Simulation summary

* B substituting for Si at the coincidence interface of B20 CoSi(001) with N-terminated TiN(111), one solute atom per 1.15 nm², matched at 6:15 surface cells, rotated by 0°, TiN strained by 1.5% and -2.4%: GGA-PBEsol (remark: the same calculation in r2SCAN missed its lab check; an idealized interface, with no sites tried inside the TiN; the interface was relaxed in a higher electronic state) Rice-Wang change in the work of separation per solute atom (negative if embrittling) (solute on the TiN fracture surface) -0.70 eV